Computed values

r²SCAN+rVV10 run on shorted FeCAP made of (001)-oriented Pca21 Hf0.5Zr0.5O2 and Mo(110) electrodes, 8 cation planes thick, ordered alloy, bcc Mo strained to fit the film, abrupt single-domain model, polarization counted from cubic fluorite, with 1/2 O added for each outermost cation at its top interface, polarized toward the top interface, at the interface that the polarization points toward (remark: not checked against measurements) finished: interfacial Zr–Mo contact density (Zr in the film, Mo in the electrode) = 13.9 per nm², shortest contact distance between film Zr and electrode Mo atoms = 2.93 Å, average Zr–Mo contact length (Zr in the film, Mo in the electrode) = 3.31 Å